DFT (r2SCAN) run on Nb6MoRu(100) slab (I4/mmm), 11.3 Å thick finished: average nearest-neighbor distance = 2.727 Å, z_max − z_min of the slab's atomic positions = 9.170 Å, shortest interatomic distance = 2.601 Å
DFT-LDA run on Pt5AlSn (P4/mmm), neutral Al vacancy, 28-atom cell, from the pure elements (remark: doubtful: it includes the strain energy of another functional's geometry) finished: energy of formation = 5.01 eV
r2SCAN+rVV10 run on Zr3Ti3Sn2Si (P-62m), Hf substituting for Zr, 1 in 9 (remark: doubtful: it includes the strain energy of another functional's geometry) finished: substitution energy E_sub = 0.29 eV
DFT (PBEsol) run on LaPtGe3 (I4mm), (100) surface, 6.7 Å film finished: work function = 4.07 eV
MACE-MPA-0 (machine-learned potential) run on CoPtPdCu (P4mm), cobalt-site nickel, substituted fraction x = 1/8 finished: substitution energy E_sub = -0.02 eV
DFT (PBEsol) run on AgBiF4 (P4/mmm), (101) surface, 6.5 Å film finished: surface formation energy = 0.27 J/m^2
r2SCAN-L run on MoAl5 (C2/c), Si substituting for Mo, 1 in 6 (remark: doubtful: it includes the strain energy of another functional's geometry) finished: substitution energy E_sub = 3.65 eV
hybrid DFT (HSE06) run on Sr3Zr2RuO9 (P4/mmm), strontium-site yttrium (site 1 of 2), substituted fraction x = 1/6 finished: substitution energy E_sub = -0.49 eV
optB88-vdW run on tin(IV) sulfide(110) slab (I-42d), 10.1 Å thick finished: E_vac − E_VBM = 6.74 eV; vs expt.: SnS2 (P-3m1): ionisation energy 6.54 eV
DFT (r2SCAN) run on chalcopyrite copper gallium disulfide, copper-site tin, substituted fraction x = 1/8 finished: calculated widest band gap in the vicinity of the Fermi level = 0.777 eV, calculated electronic gap between occupied and empty levels = 0.000 eV; vs expt.: undoped CuGaS2 (chalcopyrite, I-42d): band gap 2.5 eV (298 K, direct)
hybrid DFT (HSE06) run on Mg2Zn5S7 (R3m), zinc-site lithium (site 5 of 5), substituted fraction x = 1/15 (remark: doubtful: it includes the strain energy of another functional's geometry) finished: substitution energy E_sub = 1.27 eV
DFT (r2SCAN) run on ZrAlMoN3 (I4mm) finished: average volume per atom = 10.3 Å³ per atom
DFT (r2SCAN) run on W2SnTe3SSe2, nanosheet (remark: doubtful) finished: density of states N(E) averaged over approximately EF ± 0.4 eV = 0.317 states/eV per atom, ΔE_mix vs. isostructural 2D W2SnS4Se2 and 2D W2SnTe4Se2 = 26.93 meV per atom
PET-MAD-S 1.6 (machine-learned potential) run on Ge2Mg2SeS2Te (Cm) finished: transverse wave speed cT in a polycrystalline solid = 2.607 km/s, Debye temperature (elastic) = 306.4 K
MACE-MPA-0 (machine-learned potential) run on CdI2-type titanium(IV) telluride, titanium-site aluminum, substituted fraction x = 1/9 (remark: doubtful: it includes the strain energy of another functional's geometry) finished: substitution energy E_sub = 1.61 eV
DFT (PBEsol) run on Ta2Ti2Cu3 (P3m1) finished: density of states N(E) averaged over approximately EF ± 0.4 eV = 1.033 states/eV per atom, G_Hill = 73.48 GPa, aggregate Young's modulus Y (VRH) = 193.1 GPa, max. Γ phonon freq. (computed cell) = 340.4 cm-1, ΔH_mix relative to Ta4Cu3 (P6/mmm) and Ti4Cu3 (P6/mmm) = -4.496 meV per atom, νH = 0.314
DFT (r2SCAN) run on Ni3Cu (Cmmm), neutral nickel vacancy (next to 4 Cu and 8 Ni), nickel-rich, 32 atoms/cell (remark: doubtful) finished: energy of formation = 1.38 eV
DFT (PBEsol) run on SrCa2N2 (P-3m1) finished: reciprocal of the direction-averaged inverse hole effective mass = 1.427 m0, G_Hill = 30.37 GPa, aggregate Young's modulus Y (VRH) = 79.49 GPa, elastic stiffness constant C11 = 127.0 GPa, elastic stiffness constant C12 = 53.71 GPa
PET-OMat-S (machine-learned potential) run on full-Heusler ScAu2Al(110) slab, 11.5 Å thick finished: surface formation energy = 1.05 J/m^2
r2SCAN+D4 run on BeHg3Te4 (I-42m), mercury-site cadmium (site 2 of 2), substituted fraction x = 1/12 (remark: doubtful: it includes the strain energy of another functional's geometry) finished: substitution energy E_sub = -0.71 eV
DFT (r2SCAN) run on ZrFe4Si2(100) slab (P42/mnm), 3.4 Å thick finished: density of states N(E) averaged over approximately EF ± 0.2 eV = 0.697 states/eV per atom, spin polarization near EF = -7.25 %, highest spin magnetic moment among all atomic sites = 2.930 Bohr magnetons
HISS+SOC run on CsRbAg6Te3S (Cm) finished: average volume per atom = 37.3 Å³ per atom
hybrid DFT (HSE06) run on Sc4CSb2 (I4/mmm) finished: density of states N(E) averaged over approximately EF ± 0.4 eV = 0.637 states/eV per atom
DFT (r2SCAN) run on HfFe4Pd (F-43m), neutral iron vacancy, supercell of 24 atoms finished: density of states N(E) averaged over approximately EF ± 0.4 eV = 0.690 states/eV per atom, spin polarization near EF = -53.97 %, total spin magnetic moment of the cell = 36.48 Bohr magnetons, highest spin magnetic moment among all atomic sites = 2.788 Bohr magnetons